Calculated properties

Cu-doped Σ9 (114)[1-10] symmetric tilt grain boundary of fcc Ir (one solute atom per 1.25 nm²) was studied in r²SCAN (remark: not checked against measurements; the parted cell's thin grains changed as it relaxed), where its ΔE_seg,FS from substitutional bulk Ir, solute in as-cleaved position, negative if bound equals -0.77 eV.
MgZnO2 (Pmc21) with 6.25% of the Mg sites occupied by Si (1.3×10²¹ cm⁻³) (ordered alloy, periodic array of neutral dopants, at the undoped r2SCAN lattice, no spin-orbit coupling) was studied in HSE06 on r²SCAN geometries (remark: not checked against measurements), where its free-electron density normalized to the dopant density (n/N_dop) equals 2 and its calculated Eg (undoped host) equals 3.844 eV.
An O atom (bonded to 1 In and 2 Ga; 2.57 Å from the defect) at interstitial H (charge -1; as H on metal; nearest metals In at 1.8 Å, In at 2.0 Å, Ga at 2.7 Å, Ga at 2.9 Å and Ga at 3.0 Å) in amorphous In-Ga oxide (In:Ga = 1:2) was studied in HSE06 on r²SCAN geometries (remark: such values missed their lab check; a learned potential made the glass; usually not the lowest form at this charge; the sign means little, as η is near 1), where its C_Q(¹⁷O) equals -5.46 MHz.
Within rev-vdW-DF2, the elementary step CCHNH2* → CCHNH* + H* at the Co/Si-terminated (110) surface of CoSi2 (remark: not checked against measurements) is found to have a surface reaction energy ΔE, each adsorbate in its own cell of -0.24 eV.
Within HSE06 at r²SCAN's lattice, a titanium–oxygen defect pair (Ti_Si–O_i) in 4H-carborundum (4H polytype, charge +1, Cs symmetry, local vibrational mode: the highest of 2, mainly a stretch of C-O) is found to have a harmonic vibrational wavenumber of 1249 1/cm.
Cl-substituted Zn2SnO4 (P4122) (1.56% O-site substitution, [Cl] = 7.7×10²⁰ cm⁻³) (periodic array of neutral dopants, site beside 3 Zn and 1 Sn, at the undoped r2SCAN lattice, no spin-orbit coupling) was studied in TASK on r²SCAN geometries (remark: the same calculation in HSE06 missed its lab check), where its c-axis electron conductivity mass of the pristine host under equivalent rigid-band n-type doping equals 0.421 m_e and its optical effective mass perpendicular to the c axis (undoped host, rigid bands, same electron concentration) equals 0.414 m_e.
A lutetium–niobium defect pair (Lu_Hf–Nb_Hf) in monoclinic hafnium dioxide [P2_1/c] (charge 0, atom: O with 1 Nb at 1.89 Å, 1 Hf at 2.18 Å and 1 Lu at 2.21 Å, 1.9 Å from the defect) was studied in r²SCAN, where its net Bader charge on O in the ground state equals -1.21 e and its defect-induced change in the Bader charge on oxygen equals 0.09 e.
Within rev-vdW-DF2, the surface step Mo(CO)6* → Mo(CO)5* + CO* on Si-terminated tetragonal MoSi2(112) with a preadsorbed CH3 coverage of 4.8 nm⁻² (1.65 nm² cell) (remark: this method missed its lab check on clean surfaces' barriers; the surface itself rearranges; the layer rearranges into a higher form than its reference, and a lower one may exist) is found to have an intrinsic activation energy of the surface step, from the adsorbed reactant of 2.82 eV and a transition-state energy relative to the gas-phase reactant of 2.50 eV.
Within optB88-vdW//rev-vdW-DF2, the reaction Ru(C2H5)Cp(CO)2* + O* → Ru(cyclo[CCHCHCHCH])(C2H5)(CO)2* + OH* on Ru(10-15) precovered with 5.9 O per nm² (1.69 nm² cell) (remark: the same calculation in rev-vdW-DF2 missed its lab check on clean surfaces' barriers; the barrier may be far too high, as the path may not begin at the reactant's lowest pose; the layer rearranges into a higher form than its reference, and a lower one may exist; the search may have missed a lower arrangement of the layer; the clean surface's cell may differ in width) is found to have a coverage-induced shift of the transition-state energy from its clean-surface value, both relative to the gas phase of 2.15 eV.
Within r²SCAN+rVV10, a Mg adatom on Al(100) (remark: this method missed its lab check on barriers) is found to have an activation energy for adatom hopping along the easiest direction of 0.452 eV and an exchange diffusion barrier with a surface atom of 0.369 eV.
Within rev-vdW-DF2, the band of the scissor of NH2 bonded to Si (5 modes per cell) at the reacting site before the step Ru(dmbd)(CO)3 → Ru(dmbd)(CO)2* + CO (dmbd = 2,3-dimethylbutadiene) on β-Si3N4(0001) surface terminated with 6.0 NH2 and 6.0 NH per nm² (1.5 nm² cell) (remark: not checked against measurements) is found to have an infrared band strength per cell for out-of-plane polarisation of 150 km/mol.
Within HSE, O vacancy with added N near the amorphous Al2O3/amorphous InGaZn4O7 interface (0.2 Å into the amorphous Al2O3 from interface 1) (remark: one site in one model; the glass itself may hold the carrier; the passivant doesn't stay bonded at the defect; the defect moves or rebonds away from this site; includes a wider rearrangement of the stack; an unsure charge correction; this method missed its lab check) is found to have a thermodynamic transition level ε(+5/+4) relative to the valence band maximum of amorphous InGaZn4O7 of 0.83 eV.
Diffusion of indium-site scandium via indium vacancies in indium monophosphide (path: the lowest for long-range travel, charge -3) was studied in HSE, where its migration energy equals 1.65 eV.
a V_O–2F complex near the a-SiO2/monolayer MoS2 interface (1.8 Å into the amorphous SiO2 from interface 1) was studied in HSE06+D3(BJ) (remark: one site in one model), where its net spin magnetic moment in charge state 0 equals 0.00 Bohr magnetons.
Within r²SCAN+rVV10, the reaction Ge-O + HBr → Ge-Br + H-O of one molecule with one Ge-O bond in GeO2 in non-crystalline form (at one 1.74 Å bond picked for a low product, with the attacked Ge bonded to 4 O, and the leaving O to 2 Ge at an angle of 136° to the bond) (remark: this method missed its lab check on reaction energies; a learned potential made the glass; the attacked bond doesn't fully break) is found to have a reaction free energy (25 °C, 1 bar of each gas) of -0.53 eV, a reaction free energy (400 °C, 1 bar of each gas) of 0.04 eV and a reaction free energy (900 °C, 1 bar of each gas) of 0.77 eV.
Within HSE, a Si atom (bonded to 1 H at 1.54 Å, 1 O at 1.70 Å and 2 Si at 2.31 to 2.35 Å; bonded to the added H; 0.7 Å into the Si from the interface) at interstitial H (charge -1; 0.9 Å into the Si from the interface) in a stack of Al2O3-covered Si(001) (remark: one small model of the interface) is found to have a ground-state Si partial charge from intrinsic atomic orbitals of 0.70 e.
OH adsorbed on Mo(110) precovered with 2.9 (CH3)3CN per nm² (1.75 nm² cell) was studied in rev-vdW-DF2 (remark: this method missed its lab check on clean surfaces), where its formation energy with H2O(g) and H2(g) as reference states equals -1.32 eV.
Ta self-diffusion along the Σ7 (321)[-111] symmetric tilt grain boundary in bcc Ta was studied in r²SCAN (remark: this method missed its lab check; metastable, as the host can rebuild around the defect), where its activation enthalpy of diffusion in the [-111] direction, including any defect formation enthalpy equals 2.09 eV.
Within ωB97M-V/C-PCM//B3LYP-D4, the aqueous oxidation of the Si(OH)2-Si back bond at an edge site of an H-capped Si10 cluster modelling silicon (100), by H2O2 with HCl (3 further explicit waters, etchant at 1 mol/L, its parts already together, multistep oxidation) (remark: this method missed its lab check) is found to have a complexation free energy at 25 °C (reactant complex minus separated reactants) of 10.7 kJ mol⁻¹, a G(TS1) − G(separated reactants) for Si–O bond formation with H transfer at 25 °C of 53.4 kJ mol⁻¹, a Gibbs free energy of the first intermediate (adduct) relative to the separated reactants at 25 °C of 42.3 kJ mol⁻¹, a Gibbs free energy change from the separated reactants to the second intermediate, an adduct, at 25 °C of 51.1 kJ mol⁻¹, a free energy of transition state 3 relative to the isolated reactants, Si-O bond forming while the Si-Si and O-O bonds break with H transfer, 25 °C of 95.7 kJ mol⁻¹ and a ΔG of the product complex vs. separated reactants (25 °C) of -517.3 kJ mol⁻¹.
Within r²SCAN+rVV10, an individual Pt adatom at the Zn(0001) B-step with triangular microfacets (remark: this method missed its lab check on barriers) is found to have a hop barrier on the terrace at the top of the step of 0.018 eV.
Within HSE06 ΔSCF on r²SCAN geometries, an In atom (with a share of the trapped electrons; neighbours O at 2.19, 2.21, 2.22, 2.49 and 2.55 Å; nearest metal In at 2.81 Å; 3.54 Å from the defect) at interstitial H (charge -1; as a hydroxyl; nearest metals Zn at 2.4 Å, In at 2.6 Å, In at 2.9 Å, In at 3.0 Å and In at 3.0 Å) in amorphous In-Zn mixed oxide with a molar In-to-Zn ratio of 5:1 (remark: not checked against measurements; a learned potential made the glass; the structure isn't a minimum in HSE06; it may ionize in a larger cell; metals trap two of the electrons, and in HSE06 such forms are almost never as stable as charge +1; includes a lasting rearrangement of the glass; without the cell's charged background, about 0.2 eV higher per unit of positive charge) is found to have an In 3d XPS binding energy shift vs. the mean over In atoms in the defect-free film of -0.32 eV.
An oxygen–zirconium defect pair (O_N–Zr_Al) in aluminium nitride (charge -1, spin 1/2, about Cs symmetry, nucleus: Al with 4 N at 1.88 to 1.90 Å, 5.32 Å from the atom with the most spin, mean of 2 alike) was studied in DD-PBE0 on HSE06 geometries (remark: the isotropic part lacks core polarization), where its isotropic hyperfine parameter a for ²⁷Al equals 14.3 MHz and its ²⁷Al dipolar hyperfine coupling b (A∥ = a_iso + 2b) equals 0.89 MHz.
Within HSE06 ΔSCF, an In atom (bonded to 5 O at 2.07 to 2.44 Å; 5.2 Å from the defect's centre; 0.6 Å into the amorphous Al2O3 from the interface) at an O vacancy with added H (charge +3; 0.9 Å into the amorphous In3GaZn2O8 from the interface) in a stack of amorphous Al2O3 on an amorphous In3GaZn2O8 substrate (remark: atoms' shifts narrowly missed their lab check; one small model of the interface; includes a wider rearrangement of the stack; atoms move off their sites; the passivant doesn't stay bonded at the defect) is found to have an In 3d CLS vs. the same atom with the defect absent of 1.06 eV.
wurtzite-type AlN with zinc substituted on 16.7% and hafnium on 16.7% of the cation sites ((0001) film at +1% biaxial strain, one quasi-random Al32Zn8Hf8N48 cell, uniform polarization reversal through the layered hexagonal structure) was studied in HSE06 on r²SCAN+rVV10 geometries, where its calculated band gap (at the transition state) equals 2.05 eV.
A Zn atom (bonded to 4 O; 3.59 Å from the defect) at interstitial H (charge +1; as a hydroxyl; nearest metals Ga at 2.3 Å, Zn at 2.6 Å, Zn at 2.6 Å, Ga at 3.0 Å and Zn at 3.3 Å) in amorphous Ga-Zn mixed oxide with a molar Ga-to-Zn ratio of 2:1 was studied in r²SCAN (remark: not checked against measurements; a learned potential made the glass; without the cell's charged background, about 0.2 eV higher per unit of positive charge; with the core hole its sign may differ), where its Zn 1s XPS binding energy shift (initial-state approximation) referenced to the mean of all Zn sites in the defect-free film equals 0.16 eV and its initial-state Zn 1s core-level binding energy shift relative to the same atom in the defect-free structure equals -0.02 eV.
Within r²SCAN on HSE06 geometries, a fluorine–yttrium defect pair (F_O–Y_Hf) in tetragonal hafnium(IV) silicate [I4_1/amd] (charge -1, spin 1/2, about Cs symmetry, nucleus: Y with 7 O at 2.20 to 2.37 Å and 1 F at 2.34 Å, part of the defect, 4.19 Å from the atom with the most spin) (remark: this charge is never the stable one) is found to have a spin density integrated over the atom's Voronoi cell of 0.000 electrons.
Within one-shot HSE06 on r²SCAN+rVV10 orbitals and geometries, an unsupported (10-10) nanosheet of 6 cation layers taken from the wurtzite polymorph of ZnO (P6_3mc) (2×1 cell, bare, doped with 1 Be for Zn per 34 Å² cell, dopants in the second cation layer) (remark: the same calculation in r2SCAN+rVV10 missed its lab check) is found to have a ΔE_seg(Be) relative to the middle of the film, < 0 if favorable of -0.072 eV per Be.
gaseous SeF3 (name: selenium trifluoride) was studied in binary-encounter-Bethe (BEB) theory on Hartree-Fock orbitals with an ωB97M-V threshold (remark: this method missed its lab check), where its maximum total ionisation cross section by electron impact equals 5.84 Å².
Within r²SCAN+rVV10, one Ne atom in La2Si2O7 in non-crystalline form (at one cell's lowest site, centred 2.55 Å from the nearest atom of the undisturbed glass, closest contact Ne to O 2.59 Å) (remark: not checked against measurements; a learned potential made the glass) is found to have an energy of solution from the gas phase (negative if energetically favourable) of 0.01 eV and a change in zero-point energy on dissolution of 0.03 eV.
Within HSE, a calcium–manganese defect pair (Ca_Ga–Mn_Ga) in gallium mononitride (net spin 3 μB at charge 0 and 4 μB at charge -1) is found to have an acceptor ionization energy (0/-) of 1.35 eV and an Ec − ε(0/-) of 1.86 eV.
Within rev-vdW-DF2, CH2 adsorbed on Rh(111) with a precoverage of 9.9 CO nm⁻² (1.01 nm² cell) is found to have a q_ads (Bader) of -0.09 e, a Δφ on adsorption of -0.24 eV and an ω_max of the adsorbate (harmonic) of 2982 1/cm.
Within RPBE on r²SCAN geometries, an Sn atom dissolved interstitially in amorphous Ni50Zr50 (relaxed from the largest voids, mean over sites) (remark: the same calculation in r2SCAN missed its lab check; a learned potential made the glass; some hops end in hardly any well; single hops understate the barrier to diffusion) is found to have a lowest hopping barrier (single jump) of 0.96 eV.